Computed values

Compound & Symmetry & System & Method & Density of states within about 0.4 eV of the Fermi level [states/eV per atom] \\
\hline
Pd13Sn2 & P-1 & - & mBEEF & 0.968 \\
Zr4Hf4CN7 & Cm & neutral O_i, supercell size: 48 atoms & HISS & 0.226 \\